Calculated properties

Crystal & Space group & System & Theory & Remark & Result & experimental value \\
\hline
Ca3BCNCl2 & Pnma & - & DFT (r2SCAN) & - & high-frequency dielectric constant ε∞ 4.01; phonon contribution to the static permittivity 5.76; refractive index 2.00; Δn 0.189; below-bandgap Fresnel reflectance 0.111; clamped-ion polarisability 17.8 Å³ per formula unit & - \\
ZrCoSbO6 & P42nm, #102 & at 600 kelvin & r²SCAN+U & - & lattice thermal conductivity κL in the a direction 4.2 W/m·K; κL,b 4.2 W/m·K; κL along c 4.4 W/m·K & - \\
AlAgGeO4 & I-4, #82 & - & DFT (r2SCAN) & - & root mean square atomic displacement (Ag, ∥ c, 298 K) 0.164 Å; rms thermal displacement of Ag atoms normal to the c axis at 298 K 0.116 Å; root mean square atomic displacement (Al, ∥ c, 298 K) 0.090 Å; rms thermal displacement of Al atoms normal to the c axis at 298 K 0.082 Å; root mean square atomic displacement (Ge, ∥ c, 298 K) 0.088 Å; rms thermal displacement of Ge atoms normal to the c axis at 298 K 0.085 Å & - \\
AlTa2C MAX phase & P63/mmc, #194 & - & DFT (r2SCAN) & - & relative volume increase due to zero-point motion 0.44 % of volume; equilibrium volume at 300 K 14.37 Å3/atom; theoretical density at a temperature of 300 K 11.58 g/cm^3; bulk modulus without zero-point or thermal effects 207 GPa; modulus of hydrostatic compression at a temperature of 0 K 203 GPa; modulus of hydrostatic compression at a temperature of 300 K 201 GPa & density = 11.46 g/cm³, bulk modulus = 251 GPa (MAX phase) \\
HgAg2SiTeS3 & Cm, #8 & - & DFT (r2SCAN) & signs depend on the cell's orientation & nonlinear optical coefficient d11 71.5 pm/V; nonlinear optical coefficient d31 43.3 pm/V; nonlinear optical coefficient d13 36.1 pm/V; nonlinear optical coefficient d33 24.6 pm/V; nonlinear optical coefficient d32 12.4 pm/V; nonlinear optical coefficient d12 11.1 pm/V & - \\
AlZr3N & Cmcm, #63 & - & DFT (r2SCAN) & - & temperature coefficient of resistivity at 300 K 0.39 % per K; ρ(77 K) 3.8 μΩ cm; 8 nm wire resistivity at 300 K along the best of three axes 22 μΩ cm; current-weighted MFP at 300 K 5.1 nm; Drude momentum relaxation time at 300 K 11 fs; electronic heat conductivity λe at 300 K by the Wiedemann–Franz–Lorenz law 23 W/m·K & - \\
Y2C3O9 & I213, #199 & - & DFT (r2SCAN) & signs depend on the cell's orientation & clamped-ion electro-optic coefficient r41 -0.44 pm/V & - \\
ordered Sn0.125Ge0.875Te & R3m, #160 & - & r²SCAN+rVV10 and r²SCAN & - & stiffness coefficient c11 95.2 GPa; stiffness coefficient c12 19.0 GPa; stiffness coefficient c13 21.4 GPa; stiffness coefficient c33 39.4 GPa; stiffness coefficient c44 33.4 GPa; stiffness coefficient c14 -20.2 GPa & - \\
Fe3TiSn2(PO4)6 & R3 & - & r²SCAN+U & without LO-TO splitting & highest-frequency Γ mode without LO–TO splitting 1212 1/cm & - \\
Sn2PtRuTa2 & I-42d, #122 & at 600 kelvin & DFT (r2SCAN) & - & 50% thermal conductivity accumulation frequency at 100 nm grain size 67 1/cm; 90% thermal conductivity accumulation frequency at 100 nm grain size 133 1/cm & - \\
double perovskite CrFeBi2O6 & - & - & r²SCAN+U and HSE06 & - & highest electromechanical coupling k² in the thickness-shear mode 26.7 %; largest effective transverse piezoelectric coefficient of a clamped film 3.68 C/m2; energy-harvesting figure of merit FOM_max 21.4 GPa & - \\
AgGeBO4 & I-4, #82 & - & DFT (r2SCAN) & - & stiffness coefficient c11 200 GPa; stiffness coefficient c12 81.3 GPa; stiffness coefficient c13 103 GPa; stiffness coefficient c33 162 GPa; stiffness coefficient c44 34.3 GPa; stiffness coefficient c66 49.3 GPa & - \\